DFT results

amorphous SiAlON (27.7 at.% Si, 14.2 at.% Al, 20.9 at.% O and 37.2 at.% N) / r2SCAN with HSE06's shift (remark: a learned potential made the glass) / theoretical Tauc gap 5.03 eV / refractive index at 633 nm 1.887
amorphous Ti-doped HfO<sub>2</sub> (14 cation % Ti) / r2SCAN with HSE06's shift (remark: a learned potential made the glass) / theoretical Tauc gap 4.24 eV / refractive index at 633 nm 2.151
amorphous Ti63Al24La13 oxide / r2SCAN with HSE06's shift (remark: a learned potential made the glass) / theoretical Tauc gap 4.22 eV / refractive index at 633 nm 2.208
amorphous Hf-Al-O (cation ratio Hf:Al = 76:24) / r2SCAN with HSE06's shift (remark: a learned potential made the glass) / theoretical Tauc gap 5.47 eV / refractive index at 633 nm 2.007
amorphous Sn-Al-O (cation ratio Sn:Al = 77:23) / r2SCAN with HSE06's shift (remark: a learned potential made the glass) / theoretical Tauc gap 2.46 eV / refractive index at 633 nm 2.007
amorphous Sb-Te-Ge-Se (24 at.% Te, 17 at.% Ge and 9 at.% Se, balance Sb) / r2SCAN with HSE06's shift (remark: a learned potential made the glass; this method failed a lab check: Tauc gap, between like materials) / theoretical Tauc gap 0.365 eV
amorphous zirconium aluminum niobium silicon oxide (Zr<sub>0.54</sub>Al<sub>0.21</sub>Nb<sub>0.16</sub>Si<sub>0.09</sub>O<sub>1.975</sub>) / r2SCAN with HSE06's shift (remark: a learned potential made the glass) / theoretical Tauc gap 4.54 eV / refractive index at 633 nm 2.066
amorphous indium gallium aluminum tin oxide (In<sub>0.31</sub>Ga<sub>0.25</sub>Al<sub>0.24</sub>Sn<sub>0.2</sub>O<sub>1.6</sub>) / r2SCAN with HSE06's shift (remark: a learned potential made the glass) / theoretical Tauc gap 2.91 eV / refractive index at 633 nm 1.954